Simulation summary

| formula | symmetry | case | method | formation energy before geometry optimization [eV] | net moment change [μB] |
|---|---|---|---|---|---|
| alpha-SnS | - | neutral Sn monovacancy, Sn-rich | r2SCAN+rVV10 | 2.33 | 0.0 |
| Sc2Cr4Si5 | Ibam | neutral Sc vacancy, Sc-rich | DFT-r2SCAN | 3.19 | 0.1 |